Calculated properties

compound & functional & remark & result \\
\hline
vacancy of Mo in free-standing monolayer MoS2 (2H) under 2% biaxial compression & rev-vdW-DF2 & not checked against measurements & neutral defect formation energy referenced to bcc Mo 7.10 eV; defect formation energy in the neutral charge state, Mo-rich limit 7.10 eV; defect formation energy in the neutral charge state, S-rich limit 4.46 eV \\
Hf_W–V_S complex in free-standing monolayer 2H-WS₂ & HSE & a lower bound, as the guest's own compounds aren't counted; not checked against measurements & formation energy of the neutral defect (W-rich, Hf from hcp Hf) 1.19 eV; formation energy of the neutral defect (S-rich, Hf from hcp Hf) -0.19 eV \\
In-substitutional Zn in freestanding ML InSe & r2SCAN+rVV10 & a lower bound, as the guest's own compounds aren't counted; not checked against measurements & formation energy of the neutral defect (In-rich, Zn from hcp Zn) 0.93 eV; formation energy of the neutral defect (Se-rich, Zn from hcp Zn) -0.27 eV \\
Ni on Hf's site in free-standing monolayer 1T-HfS2 & HSE & a hybrid suits the metal reservoir poorly; not checked against measurements & formation energy when neutral (from fcc Ni and hcp Hf) 5.76 eV \\
Cl_S substitutional impurity in unsupported Janus monolayer WSSe with 2H structure & rev-vdW-DF2 & not checked against measurements & formation energy of the neutral defect, referenced to Cl₂ gas and α-S 1.50 eV \\
Au_Se point defect in suspended monolayer 1T-PtSe₂ & rev-vdW-DF2 & depends on the cell's size; a lower bound, as the guest's own compounds aren't counted; not checked against measurements & formation energy in charge state 0, Pt-rich conditions, with Au in equilibrium with fcc Au 1.52 eV; formation energy in charge state 0, Se-rich conditions, with Au in equilibrium with fcc Au 1.96 eV \\
Sn_W in free-standing monolayer 2H-WSe₂ & HSE & a lower bound, as the guest's own compounds aren't counted; not checked against measurements & uncharged-defect formation energy (W-rich, μ_Sn from bulk α-Sn) 4.57 eV; uncharged-defect formation energy (Se-rich, μ_Sn from bulk α-Sn) 2.62 eV \\
Cu-for-B substitution in a suspended h-BN monolayer & r2SCAN+rVV10 & depends on the cell's size; not checked against measurements & formation energy when neutral (from fcc Cu and α-B) 7.58 eV \\